Simulation summary

6H-carborundum [P6_3mc] / PET-MAD-S 1.6 (machine-learned potential) / structural energy difference relative to the R3m form -0.23 meV per atom